Simulation summary

Within RPA@PBEsol, tetragonal Hf-Cr-Al compound HfCrAl6 [P4/mmm] (remark: doubtful: it includes the strain energy of another functional's geometry) is found to have a ΔHf of -0.25 eV/atom. orthorhombic Ta-Mo-Ir compound Ta4Mo3Ir [Pmmm] (biaxial ε∥ = +0.8%, (001) plane) was studied in r²SCAN, where its cell volume per atom equals 16.6 Å3/atom. Within PBEsol+SOC, cubic SrNiYTaO6 [F-43m] (remark: doubtful) is found to have a hole effective mass (harmonic mean over directions) of 0.766 m0. Within rSCAN, triclinic C14H16N2S6 [P-1] (P = 4 GPa) is found to have an electron effective mass of 1.37 m0. Within DD-r²SCANH, orthorhombic Pb2MgSe3 (lead magnesium selenide) [Immm] (biaxial ε∥ = +1%, (001) plane) is found to have a theoretical band-gap energy of 1.24 eV. Within r²SCAN, orthorhombic Mo-Ru compound MoRu3 [Pmm2] (under uniaxial strain of +1% in the [010] direction) is found to have a theoretical band-gap energy of 0.00 eV. Within LDA, tetragonal Co-Cu-Al compound Co5CuAl4 [P4/mmm] is found to have a N(E) within ~0.2 eV of EF of 0.741 states/eV per atom. orthorhombic Zr3NbCN3 [Amm2] was studied in PBEsol, where its bulk modulus B0 equals 273 GPa. trigonal Ti-Co compound Ti5Co7 [P-3m1] was studied in r²SCAN (remark: doubtful), where its N(E) within ~0.4 eV of EF equals 1.111 states/eV per atom, its near-EF spin polarization equals -28.74 % and its maximum site-projected spin moment equals 1.554 μ_B. tetragonal CaPtN (calcium platinum nitride) [P4_2/mmc] was studied in r²SCAN, where its single-crystal elastic constant C33 equals 123.7 GPa, its single-crystal elastic constant C44 equals 32.37 GPa, its ν_VRH equals 0.315, its aggregate compressional wave velocity VP equals 4.721 km/s, its polycrystalline shear wave velocity equals 2.452 km/s and its Debye temperature ΘD from the average sound velocity equals 318.6 K. C14 YOs2 [P6_3/mmc] was studied in r²SCAN, where its N(E) within ~0.4 eV of EF equals 0.871 states/eV per atom. rhombohedral ScCuF6 (scandium copper fluoride) [R-3m] was studied in SevenNet-0 (machine-learned potential), where its ΔHf equals -2.24 eV/atom.